Calculated properties

formula; symmetry; system; functional; remark; surface energy γ [J/m2]
B1 Cs1 Na2 O3; Pmmn; (100) facet, 14.7 Å thick; SevenNet-l3i5+D3(BJ) (machine-learned potential); -; 0.9
Hf1 O4 Ta1; R-3m; (11-20) facet, 3.5 Å thick; DFT (PBE); -; 0.7
Co2 Fe1 Ni2; C2/m; (100) facet, 3.5 Å thick; MACE-MPA-0 (machine-learned potential); -; 2.4
β-Ga2O3; C2/m; (100) surface, 17.9 Å film; PBEsol+D3(BJ); doubtful: it includes the strain energy of another functional's geometry; 0.9
CuNi; P4/mmm; (110) surface, 5.3 Å film; MEAM (force field); -; 1.6
MnP-type CrP; Pnma; (001) surface, 5.9 Å film; PET-OMat-S (machine-learned potential); -; 2.0
Sc2 Si3 Y2; P-6m2; (11-20) facet, 11.8 Å thick; r2SCAN meta-GGA; -; 1.1
monoclinic indium tantalate; -; (001) facet, 10.3 Å thick; PET-OMAD-S (machine-learned potential); -; 1.4
Hf4CN3; C2/m; (010) surface, 8.0 Å film; DFT (PBEsol); -; 3.3
marcasite-type iron diphosphide; -; (010) facet, 14.1 Å thick; DFT (PBE); doubtful; 1.7
Co3 Pd1; Imm2; (100) facet, 3.9 Å thick; SevenNet-0 (machine-learned potential); -; 2.2
LaNi2As2; P4/nmm; (100) surface, 4.2 Å film; DFT (PBEsol); -; 1.1